Calculated properties

PBEsol run on cubic diamond (C), point defect Na(C), neutral, 3 unpaired electrons (remark: from a small supercell, whose images affect the defect strongly; rough, as a distortion around the defect is nearly unstable) finished: on-site force constant of Na along the softest direction = 15.7 eV/Å², intermediate principal value of the onsite force-constant tensor Φ_ii of the sodium atom = 18.8 eV/Å², Na self-force constant along the stiffest principal axis = 18.8 eV/Å²
PBEsol run on otherwise adsorbate-free Si(001)(2×1), band of the Ge-H stretch of GeH bonded to three Si (2 modes per cell) at the reacting site before the step H* + H* → H2(g) (at neighbouring atoms of two dimers in one row (Ge-H and Ge-H)), 2.4 nm² cell (remark: not checked against measurements; rough, from few k-points) finished: IR intensity per cell summed over both in-plane directions = 67 km/mol
HSE06 (relaxed in HSE06) run on nitrogen substituting for oxygen in amorphous indium gallium zinc oxide (In:Ga:Zn = 4:2:3), at an O site originally bonded to In at 2.07 Å, In at 2.10 Å, In at 2.17 Å (remark: a learned potential made the glass; not checked against measurements, and a related check on crystals missed; one site in one model) finished: O vacancy filling energy relative to ½N2 (q = 0 empty, q = -1 filled, E_F at the CBM, negative if exothermic) = 1.53 eV, O vacancy filling energy relative to ½N2 (q = +2 empty, q = -1 filled, E_F at the CBM, negative if exothermic) = 1.64 eV
r2SCAN+rVV10 run on α-AlF3(01-12) with one added AlF3 unit, reaction AlBr2* + F* + SiBr4(g) → AlBr3* + SiFBr3(g) at the added Al atom (originally bonded to 5 F), 1.92 nm² cell (remark: not checked against measurements; a state may be metastable) finished: ligand uptake energy (negative = exothermic) = -0.02 eV
RPBE + Boltzmann transport run on 211 MAX phase Ta2AlC (remark: the same calculation in r2SCAN missed its lab check) finished: electron mean free path in the a direction at 295 K, as the ρλ product over the electron-phonon resistivity = 9.54 nm, electron mean free path λ along c at 295 K, from the ρλ product and the phonon-limited resistivity = 8.21 nm, current-weighted electron mean free path along the a axis at 295 K = 10.6 nm, c-axis electron mean free path at 295 K (current-weighted average) = 8.91 nm
scalar-relativistic PBE0 run on an isolated pair of neutral Ne and Ti atoms, lowest electronic state found, relative to the separate atoms (remark: not checked against measurements) finished: E_int at R = 1.5 Å = 5.264 eV, E_int at R = 1.6 Å = 3.359 eV, E_int at R = 1.8 Å = 1.470 eV, E_int at R = 2 Å = 0.764 eV, E_int at R = 2.2 Å = 0.423 eV, E_int at R = 2.4 Å = 0.271 eV
scalar-relativistic r2SCAN run on isolated Be⁰–Ca⁰ atom pair, lowest electronic state found, classical scattering by the repulsive part of the potential, Ca striking Be at rest, by laboratory energy (remark: not checked against measurements) finished: S_n at 545 eV = 317 eV Å², S_n at 1634 eV = 453 eV Å², S_n at 5447 eV = 579 eV Å², S_n at 16341 eV = 625 eV Å²
r2SCAN-D4//ωB97X-D3(BJ) run on gaseous GeCl2(py), name: dichloro(pyridine)germanium (remark: not checked against measurements) finished: vertical ionization potential = 8.57 eV, adiabatic ionization energy = 7.90 eV, electron affinity (vertical) = 0.69 eV, adiabatic electron affinity (EA_a) = 1.20 eV, anion vertical electron detachment energy (VEDE) = 1.50 eV